Compound & Space group & Method & Modulus of rigidity (Hill average) [GPa] & Young's modulus (Voigt–Reuss–Hill average) [GPa] & max. Γ phonon freq. (computed cell) [cm-1] & Voigt-Reuss-Hill Poisson ratio ν_VRH & Longitudinal sound speed in the polycrystalline material [km s⁻¹] & S-wave velocity of the polycrystalline material [km s⁻¹] \\
\hline
Pb₄SeS₂Te & Cmmm, orthorhombic & MACE-MPA-0 (machine-learned potential) & 21.94 & 56.35 & 172.3 & 0.284 & 3.106 & 1.705 \\